Simulation summary

Q: What does PBEsol on HSE06 geometries give for Hf-site Rh (Rh$_\text{Hf}$) in ordered Hf$_{0.5}$Zr$_{0.5}$O$_2$ (#7) (polar orthorhombic phase, Hf and Zr in alternate (001) planes, charge +1, spin 1, about C1 symmetry, nucleus: Zr with 7 O at 2.03 to 2.33 Å, 3.4 Å from the atom with the most spin) (remark: not checked against measurements; the sign means little, as η is near 1)?
A: The quadrupole coupling eQVzz/h of ⁹¹Zr is -25.7 MHz.